First-principles data

At the DFT-HSE06 level, tetragonal Ru2WO6 in P4_2/mnm, #136 shows a volume of 10.7 Å³ per atom.

At the r2SCAN+U level, SrCo2GeO6 in Ama2 shows a volume of 12.2 Å³ per atom.